| formula | symmetry | system | method | remark | result |
|---|---|---|---|---|---|
| amorphous HfO2 with 6.7 OH/nm² | - | reaction [C6H5S]* + HfCl4 → Cl* + [C6H5S]HfCl3 at a full inhibitor layer of benzenethiol (bound by PhSH + OH* → C6H5S* + H2O; 4.2 per nm²), less one molecule per cell,, 1.19 nm² cell | ωB97M-V//r2SCAN+rVV10 | not checked against measurements; in the adsorbed product the ligand only bridges to the surface; one patch of a glass that a learned potential made | reaction energy (from the separated reactants to the adsorbed products) -0.99 eV |
| InGaZnO4 (amorphous) | - | O atom (bonded to 1 In and 2 Ga at 1.88 to 2.20 Å), defect-free, quenched sample 3 | LAK on r2SCAN geometries | such values missed their lab check; a learned potential made the glass | quadrupole coupling C_Q of ¹⁷O 3.86 MHz |
| aqueous-phase scission of the tungsten–oxygen bond in WO2(OH)-OWO2OH (a molecular model for WO3) by the HF2⁻ ion | - | 3 further explicit waters, etchant at 1 mol/L, a path on which the metal first binds the new group | ωB97M-V/SMD//B3LYP-D4 | this method missed its lab check; in ωB97M-V/SMD it lies below a neighboring minimum, so is no barrier from that side; includes the metal's uptake of water; the metal may hold too few waters; forms with a further bridge, which can be much lower, were left out | Gibbs energy of the first transition state relative to the separated reactants (W-F forms, 25 °C) -38.7 kJ/mol; Gibbs energy of the third transition state relative to the separated reactants (W-O breaks, 25 °C) -40.2 kJ/mol |
| As2Pt2Sr | No. 129 | - | r2SCAN | - | lattice constant a 4.501 Å; lattice constant c 9.880 Å |
| diamond cubic Si | Fd-3m | interstitial Y, charge +1, spin 1, about C3v symmetry, nucleus: Si with 4 Si at 2.34 to 2.54 Å and 1 Y at 2.82 Å, 2.82 Å from the atom with the most spin, mean of 3 alike | DD-PBE0 on HSE06 geometries | the ground state is unsure | net spin on the atom (in its Voronoi cell) 0.075 electrons |
| the gas-phase dissociative electron attachment e⁻ + GeMe3(NC4H8) → GeMe3 + NC4H8⁻ | - | ligand: pyrrolidino | B2GP-PLYP-D3(BJ)//ωB97X-D3(BJ) | not checked against measurements | thermochemical threshold energy at 0 K 2.76 eV |
| reaction Al(EtCp)Cl* → Al(EtCp)* + Cl* on Al/Ir-terminated IrAl(110) | - | - | harmonic transition-state theory on r2SCAN+rVV10//rev-vdW-DF2 | the same calculation in rev-vdW-DF2 missed its lab check on barriers | log10 of the forward rate constant in s⁻¹ (200 °C) -2.1; log10 of the forward rate constant in s⁻¹ (300 °C) 0.4; log10 of the forward rate constant in s⁻¹ (400 °C) 2.1; log10 of the backward rate constant in s⁻¹ (300 °C, per site at unit coverages) 6.1 |
| gas-phase dissociative electron attachment e⁻ + InMe(SH) → In(SH)⁻ + CH3 | - | - | PBE0-D3(BJ)//ωB97X-D3(BJ) | not checked against measurements | thermochemical threshold energy at 0 K 0.34 eV |
| In-doped stepped Mo(321) (one dopant atom on the Mo site 0.7 Å below the surface) | - | - | r2SCAN+rVV10 on rescaled rev-vdW-DF2 geometries | the same calculation in rev-vdW-DF2 missed its lab check on pure metals; run without spin, though it may be magnetic | substitution energy (In taken from gaseous InH3 minus 3/2 H2, Mo returned to solid Mo) -3.18 eV; segregation energy (from the like site 4.0 Å deep, negative if this site is favored) -2.02 eV |
| peroxide defect (q = +2) formed by hole self-trapping in amorphous Ga-Zn oxide with Ga:Zn = 5:1 | - | charge +2, as a peroxide ion, with O bonded to Ga at 1.97 Å, Zn at 2.05 Å, Zn at 2.09 Å, and O bonded to Ga at 1.98 Å, Zn at 2.12 Å | r2SCAN | a learned potential made the glass; the holes would rather be in the valence band | O-O bond length 1.538 Å; highest harmonic wavenumber of the defect's atoms, with the host held 792 cm-1; mean Bader charge of that O -0.73 e |
| an extra Co atom in amorphous CaMgSi2O6 | - | charge +1, Fermi level at mid-gap, mean over cells' lowest sites | r2SCAN | not checked against measurements; a learned potential made the glass; the glass settled further in some cells | solution energy (against bulk Co) 1.51 eV; solution energy (against a free Co atom) -3.11 eV |
| a-In–Ga–Zn–O with cation ratio In:Ga:Zn = 1:1:4 | - | O atom (bonded to 1 In, 1 Ga and 2 Zn; 2.87 Å from the defect) at an O vacancy (charge 0; the missing O was bonded to 1 In, 1 Ga and 1 Zn; nearest metals In at 1.1 Å, Zn at 1.8 Å, Ga at 2.9 Å, Zn at 3.1 Å and Zn at 3.3 Å) | HSE06 on r2SCAN geometries | such values missed their lab check; a learned potential made the glass | quadrupole coupling C_Q of ¹⁷O 3.51 MHz |